Formula; Case; Functional; Remark; E_form per adsorbate (mean, 4.8 nm⁻², reference states SiH4(g), H2(g)) [eV]
SiH* on Si-terminated tetragonal MoSi2(112); 1.24 nm² cell; RPBE//rev-vdW-DF2; "not checked against measurements; may be far too high, as forms that rebuild the surface were set aside"; -0.03